According to LDA, LiBiCl6 [P312] has a C44 of 8.07 GPa, a ν_VRH of 0.397, a polycrystalline longitudinal sound velocity of 3.371 km s⁻¹, a speed of sound (shear waves, polycrystal) of 1.393 km s⁻¹ and a Debye temperature from elastic constants of 167.0 K. At the HSE06 level, Ta2MoAu [Fm-3m] shows a C44 of 101.0 GPa and a ν_VRH of 0.407. At the PET-OMAD-S (machine-learned potential) level, MoSi2-type FeAl2 [I4/mmm] shows a C44 of 148.4 GPa, a ν_VRH of 0.236, a polycrystalline longitudinal sound velocity of 7.477 km s⁻¹, a speed of sound (shear waves, polycrystal) of 4.393 km s⁻¹ and a Debye temperature from elastic constants of 625.6 K. At the MACE-MPA-0 (machine-learned potential) level, InNiCu2Sn8 [I4/mmm] shows a C44 of 5.05 GPa, a ν_VRH of 0.444, a polycrystalline longitudinal sound velocity of 3.128 km s⁻¹, a speed of sound (shear waves, polycrystal) of 0.990 km s⁻¹ and a Debye temperature from elastic constants of 115.3 K. At the MACE-MPA-0 (machine-learned potential) level, W4Ru3 [R3m] shows a C44 of 53.86 GPa, a ν_VRH of 0.407, a polycrystalline longitudinal sound velocity of 4.617 km s⁻¹, a speed of sound (shear waves, polycrystal) of 1.830 km s⁻¹ and a Debye temperature from elastic constants of 249.8 K. According to PET-OMAD-S (machine-learned potential), Sb3Te2 [R-3m] (remark: doubtful: it relaxed to a cell whose proportions differ from the given one's by over 8%) has a C44 of 12.06 GPa, a ν_VRH of 0.369, a polycrystalline longitudinal sound velocity of 2.980 km s⁻¹, a speed of sound (shear waves, polycrystal) of 1.359 km s⁻¹ and a Debye temperature from elastic constants of 146.3 K. According to MACE-MPA-0 (machine-learned potential), NaZr2PTe2 [R-3m] has a C44 of 26.74 GPa, a ν_VRH of 0.270, a polycrystalline longitudinal sound velocity of 4.086 km s⁻¹, a speed of sound (shear waves, polycrystal) of 2.294 km s⁻¹ and a Debye temperature from elastic constants of 262.6 K. According to PET-OMAD-S (machine-learned potential), Ba2AuCu [R3m] has a C44 of 0.96 GPa, a ν_VRH of 0.251, a polycrystalline longitudinal sound velocity of 1.627 km s⁻¹, a speed of sound (shear waves, polycrystal) of 0.938 km s⁻¹ and a Debye temperature from elastic constants of 92.22 K. At the PET-OMAD-S (machine-learned potential) level, Be2SnSiP4 [I-4] shows a C44 of 65.21 GPa, a ν_VRH of 0.240, a polycrystalline longitudinal sound velocity of 6.773 km s⁻¹, a speed of sound (shear waves, polycrystal) of 3.962 km s⁻¹ and a Debye temperature from elastic constants of 499.4 K. At the PET-OMat-S (machine-learned potential) level, YScGa2N4 [P4/mmm] shows a C44 of 123.2 GPa, a ν_VRH of 0.212, a polycrystalline longitudinal sound velocity of 7.517 km s⁻¹, a speed of sound (shear waves, polycrystal) of 4.546 km s⁻¹ and a Debye temperature from elastic constants of 655.9 K. According to PBEsol, HfTa2Al4 [I4/mmm] has a C44 of 89.86 GPa, a ν_VRH of 0.234, a polycrystalline longitudinal sound velocity of 5.473 km s⁻¹, a speed of sound (shear waves, polycrystal) of 3.225 km s⁻¹ and a Debye temperature from elastic constants of 413.3 K. At the PET-OMat-S (machine-learned potential) level, InAl3AsSb3 [R3m] shows a C44 of 23.84 GPa, a ν_VRH of 0.269, a hardness (Vickers, empirical estimate) of 4.042 GPa, a polycrystalline longitudinal sound velocity of 4.376 km s⁻¹, a speed of sound (shear waves, polycrystal) of 2.462 km s⁻¹ and a Debye temperature from elastic constants of 262.8 K. According to rVV10, HfZrSnSe6 [P312] has a C44 of 9.11 GPa and a ν_VRH of 0.295. According to MACE-MPA-0+D3(BJ) (machine-learned potential), RbLi2Sb [R-3m] has a C44 of 7.75 GPa and a ν_VRH of 0.224. According to MACE-MPA-0 (machine-learned potential), AgGeSb [P63mc] has a C44 of 12.00 GPa, a ν_VRH of 0.414, a polycrystalline longitudinal sound velocity of 2.815 km s⁻¹, a speed of sound (shear waves, polycrystal) of 1.080 km s⁻¹ and a Debye temperature from elastic constants of 125.7 K. At the HSE06 level, TiMnRhSn [F-43m] shows a C44 of 133.2 GPa, a ν_VRH of 0.249, a polycrystalline longitudinal sound velocity of 6.291 km s⁻¹, a speed of sound (shear waves, polycrystal) of 3.639 km s⁻¹ and a Debye temperature from elastic constants of 492.0 K.